## IrPtIn2 in #123
r2SCAN results
volume per atom: 17.2 Å³/atom